DFT results

r²SCAN run on Bi1 Mo1 N3 in No. 161 finished: ρ_calc = 8.66 g/cc, energy relative to competing phases = 408 meV atom⁻¹, E_coh = 4.30 eV/atom